## gas-phase formation of Mo(HCOO)Cl3 and HCl from MoCl4 and HCOOH by protonolysis
ωB97M-V//ωB97X-D3(BJ) results
remark: this method missed its lab check on activation energies
transition-state enthalpy relative to the separated reactants at 298 K for the triplet pathway: 14.5 kJ mol⁻¹

## the gas-phase reaction Al(CH2CHCH2)(CH3)2 → Al(CH2CHCH2)(CH3) + CH3
a collision-limit estimate on CCSD(T)//PBE0-D3(BJ) with Lindemann falloff results
remark: not checked against measurements
log10 of the upper-bound first-order rate constant (s⁻¹) at 300 °C under 100 Pa of N2: -12.4

## gaseous CoCl2(NMe3)⁺, quintet, in loosely held pieces, cation of: dichloro(trimethylamine)cobalt
PBE0-D3(BJ)//ωB97X-D3(BJ) results
remark: the triplet is spin-contaminated, so the true gap may differ much; a ground state's spin is unsure
electronic energy of the S = 1 state relative to the S = 2 state: 0.33 eV

## alpha-cristobalite SiO2 (101) surface, single silanol coverage 4.9 /nm², reaction O-SiH2(NEt2)* + H2O + H2O → O-SiH2(OH)* + HNEt2 + H2O (co-reactant's ligand exchange; following O-H* + SiH2(NEt2)2 → O-SiH2(NEt2)* + HNEt2; the grafted Si is bonded to one O of the surface), 1.63 nm² surface cell
transition-state theory on RPBE//r²SCAN+rVV10 results
remark: r2SCAN+rVV10 missed its lab check on barriers; a higher saddle may lie on the way
log₁₀ of the first-order rate constant for reaction from the adsorbed state, in s⁻¹, at 100 °C: -3.8
log₁₀ of the first-order rate constant for reaction from the adsorbed state, in s⁻¹, at 200 °C: -0.7
log₁₀ of the first-order rate constant for reaction from the adsorbed state, in s⁻¹, at 300 °C: 1.3
log₁₀ of the first-order rate constant for reaction from the adsorbed state, in s⁻¹, at 400 °C: 2.7

## H-terminated Si(111) (one H per top Si atom) with 1.7 HF per nm² adsorbed, 1.15 nm² surface cell
r²SCAN+rVV10 results
remark: a rebuilt layer, which a real surface needn't reach
mean net atomic charge (Bader) of added H with 1 Si neighbours: -0.66 e
d(H-Si), mean for added H bonded to 1 Si: 1.471 Å

## ZrHfO4 (Pc), vacancy–vacancy complex (V(O)–V(Zr)), polar orthorhombic phase, Hf and Zr in alternate (001) planes, charge -3, spin 1/2, on the O site with 1 Hf and 2 Zr at a mean 2.11 Å, about C1 symmetry, nucleus: Hf with 7 O at 2.03 to 2.28 Å, 3.5 Å from the atom with the most spin
PBEsol on HSE06 geometries results
N↑ − N↓ in the atom's Voronoi cell: 0.012 electrons

## SiGe (space group F-43m) doped with P to 1.5×10²¹ cm⁻³ (6.25% substitution of Si), ordered-alloy model without spin-orbit coupling, periodic arrangement of neutral dopant atoms, undoped bulk r2SCAN cell dimensions
TASK on r²SCAN geometries results
remark: not checked against measurements; the sampled k-points may miss some valleys
Fermi level relative to the conduction band minimum: 0.344 eV

## CH2-bridged OSG (SiCOH) with CH2 at 25% of the bridging sites (modeled as Si32C16O48H32), one N2 molecule, TS structure at the bottleneck window of one cell, a ring made up of 9 Si, 3 C and 6 O, centered 0.67 Å from the nearest atom of the guest-free glass, shortest contact r(N···H) = 2.25 Å
r²SCAN+rVV10 results
remark: the glass is a bond-switching model
ω_harm of the guest (highest mode, fixed host): 2490 cm-1
harmonic vibrational frequency of the guest's 2nd highest mode with the glass atoms frozen: 250 cm-1
harmonic vibrational frequency of the guest's 3rd highest mode with the glass atoms frozen: 240 cm-1
4th largest harmonic wavenumber of the guest species with the host immobilized: 190 cm-1
5th largest harmonic wavenumber of the guest species with the host immobilized: 130 cm-1

## interstitially incorporated N2 molecule in amorphous indium-zinc oxide (In:Zn molar ratio of 5:1), vs. gas-phase N2, Fermi level set to the CB edge, site by a void, relaxed structure for q = 0: N2 molecule, zero metal coordination on each N
HISS results
remark: a learned potential made the glass; not checked against measurements; without dispersion; one site in one model
formation energy at charge 0: 1.45 eV

## gaseous ZrCp, name: (cyclopentadienyl)zirconium
ωB97M-V without VV10//ωB97X-D3(BJ) results
remark: not checked against measurements; a ground state's spin is unsure
mean electronic polarisability at zero frequency: 30.4 Å3

## gaseous ZrClI⁻, doublet, anion of: chloroiodozirconium
ωB97X-D3(BJ) results
remark: a ground state's spin is unsure
Zr Hirshfeld charge: -0.25 e
Cl Hirshfeld charge: -0.37 e
I Hirshfeld charge: -0.38 e
Hirshfeld spin population on the Zr atom: 0.99
Hirshfeld spin population on the Cl atom: 0.01
Hirshfeld spin population on the I atom: 0.01

## oxygen interstitial in melt-quenched amorphous InGaZnO4 (3 K/ps), at a site where it rests at charge 0 as a peroxide ion, with O bonded to In at 2.19 Å, In at 2.22 Å, Zn at 2.26 Å, and O bonded to Ga at 2.10 Å, Zn at 2.11 Å
HSE results
remark: a learned potential made the glass; not checked against measurements, and a related check on crystals missed; a single hole may be bound too weakly; one site in one model
E_c − ε(-/0): 0.77 eV
E_c − ε(2-/-): 1.35 eV
acceptor ionization energy (-/0): 1.96 eV
ε(2-/-) − E_v: 1.37 eV

## m-ZrO2 (space group P21/c) with substitutional La at 3.12% and Al at 3.12% of cation sites plus charge-compensating vacancies at 1.56% of O sites, stress-free, Zr30LaAlO63 SQS supercell, one configuration
r²SCAN+rVV10 results
mean Bader charge on La atoms: 2.13 e
mean Bader charge on Zr atoms: 2.68 e
mean Bader charge on Al atoms: 2.60 e
mean Bader charge on O atoms: -1.35 e

## otherwise hydrogen-terminated Ge(001) 2x1 surface, reaction GeH2(g) → GeH2* (addition to dangling bonds; the Ge atom bridges the two sites) at the two atoms of one dimer (bare Ge and bare Ge), 2.56 nm² surface cell
r²SCAN+rVV10 results
remark: this method missed its lab check on barriers; no saddle was found
energy barrier measured from the start of the path: 0.00 eV

## N diffusion along the (11-21)[1-100] symmetric tilt grain boundary in hcp Ru
r²SCAN results
remark: this method missed its lab check
E_segr vs the solute in its ground-state site in bulk Ru (<0 = bound): -0.54 eV

## association complex formed by SiCl(CH3)3 and AlCl3 in the gas phase before they exchange ligands to yield SiCl2(CH3)2 and Al(CH3)Cl2, spin multiplicity 1
PBE0-D3(BJ)//ωB97X-D3(BJ) results
remark: not checked against measurements
ΔH(298 K) relative to separated reactants: -72.7 kJ mol⁻¹

## a-In-Zn-O (cation ratio In:Zn = 1:2), O atom (bonded to 1 In and 3 Zn; 3.52 Å from the defect) at interstitial H (charge -1; as H on metal; nearest metals In at 1.9 Å, In at 1.9 Å, In at 3.1 Å, Zn at 3.1 Å and Zn at 3.2 Å)
LAK on r²SCAN geometries results
remark: such values missed their lab check; a learned potential made the glass; usually not the lowest form at this charge
oxygen-17 quadrupolar coupling C_Q: -1.47 MHz

## Cl-for-Si substitution at the Ti(0001)/Si-terminated CoSi2(111) CSL interface, 1 solute per 0.86 nm², 7:12 surface unit cell match, twist angle 10.9°, Ti strain -2.2% and -2.2%
GGA-PBEsol results
remark: not checked against measurements; an idealized interface, with no sites tried inside the Ti; the partner has distorted; the interface was relaxed in a higher electronic state; the solute relaxes over 1 Å off that site
min E_seg vs. substitutional solute in bulk CoSi2 (E_seg < 0: segregation favored): -2.16 eV

## CHNH* on Al/Ni-terminated NiAl(110)
RPBE//rev-vdW-DF2 results
remark: the same calculation in rev-vdW-DF2 missed its lab check
reaction energy to form it from the gases CH4, NH3 and H2: 2.31 eV

## regular O site near the interface between amorphous InGaZn4O7 and amorphous Al2O3 on top of it, 0.2 Å into the amorphous InGaZn4O7 from interface 2, total charge +1, reaction: O-H → H on another O, sought towards the channel's middle
HISS results
remark: one path at one site in one model; may include a change elsewhere in the stack; not checked against measurements
forward reaction barrier: 0.72 eV
backward barrier: 0.38 eV
energy of the final state relative to the initial state: 0.34 eV

## clean Mo(110), reaction AlEt3 → C6H14Al* + H* (by C-H scission; AlEt3 = triethylaluminium), 1.12 nm² supercell
r²SCAN+rVV10 results
remark: this method missed its lab check on barriers; a lower path may exist
transition-state energy relative to the adsorbed state: 0.43 eV
ΔE‡ relative to the separated reactants: -2.17 eV

## Ruddlesden-Popper-type Sr3Zr2O7, stress-free, space group Cmc21, the ideal Ruddlesden-Popper cell's axes a ≤ b, single domain at 0 K and fixed strain
r²SCAN+rVV10 with PBEsol's Born charges and ε∞ results
remark: not checked against measurements
b-axis large-signal dielectric constant κ for a ±1 MV/cm field swing: 30.9
induced polarization along b at 1 MV/cm (stiffer sense): 2.62 μC/cm²
stored energy density ∫E dP from 0 to 1 MV/cm along b, on the stiffer side of the P–E curve: 1.31 J/cm³
electric-field-induced polarisation under 1 MV/cm in the more polarisable sense of the b axis: 2.68 μC/cm²
volumetric capacitive energy density at 1 MV cm⁻¹ along b, for the field sign giving the larger induced polarization: 1.33 J/cm³

## SiCl3CH3(ads) on Si-terminated MoSi2(112), tetragonal phase
optB88-vdW//rev-vdW-DF2 results
remark: the same calculation in rev-vdW-DF2 missed its lab check
surface binding energy of the adsorbate, E_b (negative if bound): -0.55 eV
formation energy ΔE_f with respect to gaseous CH4, SiH4, HCl and H2: -3.00 eV

## (Ga, Cl) co-doped anatase TiO2 (2 Ga_Ti + 2 Cl_O in 8 f.u.), most stable configuration found, fully relaxed cell, P21 symmetry, ideal anatase axes with a ≤ b
DFT-LDA results
remark: the same calculation in r2SCAN+rVV10 missed its lab check; the anatase cell is probably only metastable
soft-mode frequency ω_s in the a direction: 297 cm-1
b-axis soft-mode frequency: 297 cm-1
c-axis soft-mode frequency: 507 cm-1
proportion of the ionic dielectric response along a arising from the soft phonon: 0.10
proportion of the ionic dielectric response along b arising from the soft phonon: 0.10
soft-mode share of the c-axis lattice permittivity: 0.23

## monoclinic ZrO2, Mn substituting for Zr (Mn(Zr)), most stable configuration of each charge state
r²SCAN results
remark: not checked against measurements
ε(2-/-) − E_v: 2.39 eV
pressure coefficient of the (-1/-2) charge transition level with respect to the valence band edge: 26 meV/GPa
linear pressure coefficient of E_CBM − ε(-1/-2): -25 meV/GPa

## gas-phase reaction AsFCl2 → AsCl2 + F
PBE0-D3(BJ) results
BDE_298: 427.6 kJ mol⁻¹
ΔS(298 K, 1 bar) for the reaction: 135 J/(mol K)

## TiCl4* + AlH3* ⟶ AlH3Cl* + TiCl3* step at the Al-terminated γ-TiAl (110) slab
rev-vdW-DF2 results
remark: this method missed its lab check
activation energy relative to the separately adsorbed reactants: 0.42 eV

## monoclinic (P21/c) Hf0.5Zr0.5O2 with Ti on 6.25% of the cation sites, clamped to the polar phase's (001) plane at +1% biaxial strain, in its own lowest orientation, one quasi-random Hf15Zr15Ti2O64 cell
DFT-LDA results
remark: not checked against measurements
smallest of the three pseudocubic lattice parameters: 5.026 Å
middle pseudocubic lattice parameter: 5.163 Å
longest pseudocubic lattice parameter: 5.237 Å

## fcc Pb, no grain boundaries, completely diffuse surface scattering, orientation average
PBEsol + a Boltzmann size-effect model results
remark: the lattice has imaginary phonons at 295 K in one or more functionals
electrical resistivity as a 5 nm thin film at 295 K: 18.8 μΩ·cm
electrical resistivity as a 10 nm thin film at 295 K: 14.9 μΩ·cm
electrical resistivity as a 20 nm thin film at 295 K: 12.8 μΩ·cm
electrical resistivity as a 50 nm thin film at 295 K: 11.7 μΩ·cm

## Σ35 (513)[11-2] symmetric tilt grain boundary in fcc Ag
RPBE results
remark: not checked against measurements
work of separation of the interface: 1.00 J m-2

## clean Cu(111), reaction RuCpEt(CO)2 → Ru(C5H5)(CO)2* + Et* (RuCpEt(CO)2 = dicarbonyl(cyclopentadienyl)(ethyl)ruthenium), at a gas pressure of 10 Pa, in a 0.88 nm² simulation cell
transition-state theory on optB88-vdW//r²SCAN+rVV10 results
remark: r2SCAN+rVV10 missed its lab check on sticking probabilities; a lower path may exist; the saddle may be that of another motion; with estimated vibrations
Arrhenius activation energy at 250 °C, relative to the adsorbed state: 0.96 eV
base-10 logarithm of the unimolecular rate constant from the adsorbed state in s⁻¹ at 250 °C: 2.3
common logarithm of the rate coefficient for the reverse process (per second) at 250 °C: -0.7
log10 of the reactive sticking coefficient at 250 °C: -7.9

## acac(ads) + H2O(ads) → Hacac(ads) + OH(ads) on Ir(211), Hacac: acetylacetone (enol), acac: acetylacetonate
rev-vdW-DF2 results
transition-state O–H bond length for the bond being broken: 1.27 Å
length of the forming O-H bond in the transition state: 1.16 Å
magnitude of the imaginary vibrational wavenumber at the saddle point, slab kept rigid: 343 cm-1
q_ads(TS), net Bader charge: -0.41 e
ΔZPE‡ (forward): -0.06 eV